Calculated properties

At the PET-MAD (a learned potential) level, the O jump along Si⁰–Si²⁺–O in SiO₂/Si(001) interface model A at a strain of +5.0% (entry 30, d(Si–Si) = 2.39 Å, ∠Si–O–Si = 141°) shows an energy change in the hop of 4.89 eV and a migration barrier of 5.00 eV.